| crystal | symmetry | case | method | remark | calculated E_g^dir [eV] |
|---|---|---|---|---|---|
| 4H-Ge | P63/mmc | +1% biaxial strain in the (0001) plane | hybrid DFT (HSE06) | doubtful: the step to a band edge, which was taken from another method's bands, may not hold here | 0.263 |